First-principles data

Compound & Space group & Theory & Remark & Result \\
\hline
Sc3Zn2Ga & P-3m1 & DFT (r2SCAN) & - & enthalpy of formation -0.53 eV atom⁻¹ \\
NiPt4 & C2/m & PET-OMat-S (machine-learned potential) & - & volume 14.8 Å³ per atom \\
BeCu2PbSe4 & I-42m & PET-OMAD-S (machine-learned potential) & - & modulus of rigidity (Hill average) 22.00 GPa; polycrystalline Young's modulus (Hill) 58.88 GPa; second-order elastic constant C11 82.08 GPa; second-order elastic constant C12 50.36 GPa; second-order elastic constant C13 52.29 GPa; second-order elastic constant C33 71.93 GPa \\
SnHfS2Se2 & C2/m & DFT (r2SCAN) & doubtful: the gap is so narrow that the bands may be crossed or inverted & theoretical smallest direct gap 0.826 eV \\